[PET-OMat-S (machine-learned potential)] Rh5Fe (P4/mmm) (remark: not the ground state; without LO-TO splitting): ω_max(Γ) = 256 1/cm
[PBEsol] Y₂MnNi₄P₃ (P4̄m2, #115) (remark: without LO-TO splitting): ω_max(Γ) = 392 1/cm
[PET-OMAD-S (machine-learned potential)] Ta6CuAu (P4/mmm) (remark: without LO-TO splitting): ω_max(Γ) = 182 1/cm
[PBEsol] HfRhIn₅ (P4/mmm, #123) (remark: without LO-TO splitting): ω_max(Γ) = 205 1/cm